Calculated properties

According to transition-state theory on rev-vdW-DF2//r2SCAN+rVV10, the reaction HfCl4 → HfCl4* (between the inhibitors) at a full inhibitor layer of pinacolborane (bound by HBpin + H* → BC6H12O2* + H2; 3.3 per nm²), less one molecule per cell, on amorphous HfO$_2$ with 6.7 OH/nm² (1.19 nm² cell, gas at 10 Pa) (remark: not checked against measurements; from a constrained structure, not a true saddle; one patch of a glass that a learned potential made; the top may be a constrained point on the way into the layer; with estimated vibrations) has a base-10 logarithm of the unimolecular rate constant from the adsorbed state in s⁻¹ at 250 °C of 10.1.
According to transition-state theory on rev-vdW-DF2//r2SCAN+rVV10, (cyclopentadienyl)tris(dimethylamido)zirconium adsorbed on a full inhibitor layer of butanethiol (bound by BuSH → C4H9S* + ½ H2; 5.6 per nm²) on bare TiN(100) (1.78 nm² cell, gas at 10 Pa) (remark: not checked against measurements; the reference layer relaxed to a lower form; with estimated vibrations) has a log10 of the equilibrium fractional coverage by the intact molecule at 250 °C, ignoring reactions of -11.3.
According to r2SCAN+rVV10, the reaction MoCl5 → MoCl5* (in which the surface's Si-Si bond parts) on Si(110), with one H on each top Si atom (1.25 nm² cell) has a Cl–Si separation at the saddle point for the bond that forms of 2.35 Å, an interatomic Si–Si distance at the TS for a bond that breaks of 2.76 Å and a lower limit on the imaginary-mode wavenumber at the TS of 191 cm-1.
According to r2SCAN+rVV10, MoO2Cl2 adsorbed on a full inhibitor layer of phenol (bound by phenol + OH* → C6H5O* + H2O; 4.1 per nm²) on amorphous SiO$_2$ with 4.1 OH/nm² (1.45 nm² cell) (remark: one patch of a glass that a learned potential made; the slab has a lower form) has a nearest-neighbour distance from the molecule's Mo to inhibitor H of 3.19 Å, a precursor Mo height above the top non-hydrogen atom of the undisturbed layer of -0.5 Å and a net Bader charge on the adsorbed molecule of -0.02 e.
According to transition-state theory on r2SCAN+rVV10, the reaction Mo(CO)2(NO)* + H2 → MoH(CO)2(NO)* + H* (with that H on an atom that held the fragment) on β-Si3N4(0001) with 6.0 OH and 6.0 NH per nm², carrying the product of O-H* + Mo(MeCp)(CO)2(NO) → O-Mo(CO)2(NO)* + MeCpH (1.50 nm² cell, gas at 10 Pa) (remark: not checked against measurements; the precursor's own reaction is doubtful; the product can fall back, so it assumes a further step that takes 1 s; the slab has a lower form; with estimated vibrations) has a log10(r$_{net}$ / s⁻¹) per site at 150 °C, competing reactions neglected of -19.8, a log10(r$_{net}$ / s⁻¹) per site at 250 °C, competing reactions neglected of -17.9, a log10(r$_{net}$ / s⁻¹) per site at 350 °C, competing reactions neglected of -16.7 and a log10(r$_{net}$ / s⁻¹) per site at 450 °C, competing reactions neglected of -15.8.
According to transition-state theory on optB88-vdW//r2SCAN+rVV10, HfCl4 adsorbed on a full inhibitor layer of benzoic acid (bound by PhCOOH → C7H5O2* + ½ H2; 5.4 per nm²) on bare Cu(111) (1.48 nm² cell) (remark: not checked against measurements; with estimated vibrations) has a log10 of the rate coefficient for molecular desorption in s⁻¹ at 150 °C of 11.8 and a log10 of the rate coefficient for molecular desorption in s⁻¹ at 250 °C of 12.7.
According to r2SCAN+rVV10, the reaction [C3H4F3S]* + HfCl4 → Cl* + [C3H4F3S]HfCl3 at a full inhibitor layer of CF3C2H4SH (bound by CF3C2H4SH → C3H4SF3* + ½ H2; 6.1 per nm²) on bare tungsten(110) (1.48 nm² cell) (remark: not checked against measurements; a structure isn't fully relaxed; from a constrained structure, not a true saddle) has a transition-state energy referenced to the reactants at infinite separation of 4.29 eV and an activation barrier from the adsorbed state of 4.65 eV.
At the transition-state theory on HSE06-D3(BJ)//r2SCAN+rVV10 level, the reaction Ru(EtCp)* + H2 → RuH* + EtCpH on amorphous WO3 with 4.1 OH per nm² (a model of tungsten's native oxide), carrying the product of O-H* + Ru(EtCp)(NC4H4) → O-Ru(EtCp)* + pyrrole (1.46 nm² cell, gas at 10 Pa) (remark: not checked against measurements; a lower path may exist; one patch of a glass that a learned potential made; the reference surface relaxed to a lower form; with estimated vibrations) shows a log10 of the back-reaction rate constant in s⁻¹ at 250 °C of 7.6.
According to transition-state theory on r2SCAN+rVV10, the reaction O-H* + Ru(EtCp)2 → O-Ru(EtCp)* + EtCpH (Ru(EtCp)2 = bis(ethylcyclopentadienyl)ruthenium) at a full inhibitor layer of acetic acid (bound by AcOH + OH* → C2H3O2* + H2O; 4.1 per nm²), less one molecule per cell, on amorphous MoO$_3$ surface bearing 4.1 OH groups per square nanometer, a model of the native oxide on Mo metal (1.46 nm² cell, gas at 10 Pa) (remark: not checked against measurements; one patch of a glass that a learned potential made; the reference layer relaxed to a lower form; with estimated vibrations) has a −k$_B$ d ln k$_{des}$/d(1/T) of the gaseous product at 250 °C of 1.43 eV, a log10(A$_{des}$ / s⁻¹) for the gaseous product at 250 °C of 18.7 and a log10[k$_{des}$(product) (s⁻¹)] at 250 °C of 4.9.
At the transition-state theory on rev-vdW-DF2//r2SCAN+rVV10 level, the reaction Ta(NtBu)(NMe2)3 → C10H26N4Ta* + H* (by C-H scission; Ta(NtBu)(NMe2)3 = (tert-butylimido)tris(dimethylamido)tantalum) at a full inhibitor layer of (dimethylamino)trimethylsilane (bound by SiMe3(NMe2) → SiC5H14N* + ½ H2; 1.9 per nm²) on bare Ru(0001) (1.57 nm² cell, gas at 10 Pa) (remark: not checked against measurements; an unconfirmed saddle; the inhibitors move aside, over an unknown barrier; with estimated vibrations) shows an Arrhenius activation energy E$_a$ with the adsorbed state as initial state, T = 250 °C of 1.32 eV and a base-10 logarithm of the unimolecular rate constant from the adsorbed state in s⁻¹ at 250 °C of -3.9.
According to transition-state theory on optB88-vdW//r2SCAN+rVV10, the reaction MoOCl4 → MoOCl3* + Cl* on clean TiC(100) surface (1.21 nm² cell, gas at 10 Pa) (remark: r2SCAN+rVV10 missed its lab check on sticking probabilities) has an Arrhenius activation energy E$_a$ with the adsorbed state as initial state, T = 250 °C of 0.61 eV, a base-10 logarithm of the unimolecular rate constant from the adsorbed state in s⁻¹ at 250 °C of 7.0, a log10 of the back-reaction rate constant in s⁻¹ at 250 °C of 5.3 and a log10 of the site-normalized forward reaction rate in s⁻¹ at 250 °C, treating the reaction as irreversible of 4.2.
According to transition-state theory on rev-vdW-DF2//r2SCAN+rVV10, bis(ethylcyclopentadienyl)ruthenium adsorbed on bare tantalum(110) (1.23 nm² cell) (remark: this method missed its lab check on desorption; the adsorbed molecule has a nearly broken bond) has an activation energy for molecular desorption from the Arrhenius equation at 250 °C of 4.01 eV, a log10 of the rate coefficient for molecular desorption in s⁻¹ at 150 °C of -29.0, a log10 of the rate coefficient for molecular desorption in s⁻¹ at 250 °C of -19.8, a log10 of the rate coefficient for molecular desorption in s⁻¹ at 350 °C of -13.6 and a log10 of the rate coefficient for molecular desorption in s⁻¹ at 450 °C of -9.2.
At the transition-state theory on r2SCAN+rVV10 level, MoO2Cl2 adsorbed on a full inhibitor layer of pyridine (bound by pyridine → C5H4N* + ½ H2; 4.2 per nm²), less one molecule per cell, on bare platinum(111) (1.67 nm² cell) (remark: not checked against measurements; with estimated vibrations) shows an activation energy for molecular desorption from the Arrhenius equation at 400 °C of 1.61 eV, a log10 of the prefactor of molecular desorption in s⁻¹ at 400 °C of 17.4, a log10 of the rate coefficient for molecular desorption in s⁻¹ at 250 °C of 1.8, a log10 of the rate coefficient for molecular desorption in s⁻¹ at 400 °C of 5.3 and a log10 of the rate coefficient for molecular desorption in s⁻¹ at 550 °C of 7.5.
According to optB88-vdW//r2SCAN+rVV10, the reaction Ru(cymene)(chd·H)* + H2 → Ru(chd·H)(H2)* + cymene (with the co-reactant's H-H bond parted) on hydroxylated monoclinic ZrO2(-111), with 4.5 bridging OH per nm², carrying the product of O-H* + Ru(cymene)(chd) → O-Ru(cymene)(chd·H)* (1.33 nm² cell) (remark: not checked against measurements; a higher saddle may lie on the way; a lower path may exist; the saddle covers only part of the step) has an activation barrier from the adsorbed state of 0.67 eV and a transition-state energy referenced to the reactants at infinite separation of 0.56 eV.
At the transition-state theory on r2SCAN+rVV10 level, the reaction [C4H9S]* + Si(NCO)4 → NCO* + [C4H9S]Si(NCO)3 at a full inhibitor layer of butanethiol (bound by BuSH → C4H9S* + ½ H2; 5.9 per nm²) on bare molybdenum(110) (1.54 nm² cell, gas at 10 Pa) (remark: not checked against measurements; from a constrained structure, not a true saddle; the top may be a constrained point on the way into the layer; with estimated vibrations) shows an Arrhenius activation energy E$_a$ with the adsorbed state as initial state, T = 250 °C of 2.13 eV, a log10(A / s⁻¹) for the reaction from the adsorbed state at 250 °C of 7.6, a base-10 logarithm of the unimolecular rate constant from the adsorbed state in s⁻¹ at 250 °C of -13.0, a log10 of the back-reaction rate constant in s⁻¹ at 250 °C of 3.9 and a log10 of the reaction probability per impingement at T = 250 °C of -26.9.
According to transition-state theory on r2SCAN+rVV10, the reaction CoCp2 → C10H9Co* + H* (by C-H scission; CoCp2 = bis(cyclopentadienyl)cobalt) at a full inhibitor layer of aniline (bound by aniline → C6H6N* + ½ H2; 2.0 per nm²), less one molecule per cell, on bare cobalt(0001) (1.47 nm² cell, gas at 10 Pa) (remark: not checked against measurements; an unconfirmed saddle; its electronic state is in doubt; with estimated vibrations) has a log10 of the back-reaction rate constant in s⁻¹ at 250 °C of 2.1.